{"formula": "Sn2Nb2O7", "sg": "C2/m, No. 12", "xc": "DFT (r2SCAN)", "ΔEf [eV atom⁻¹]": -2.27}
{"formula": "Y3InN", "sg": "Pm-3m, No. 221", "xc": "DFT (r2SCAN)", "ΔEf [eV atom⁻¹]": -1.18}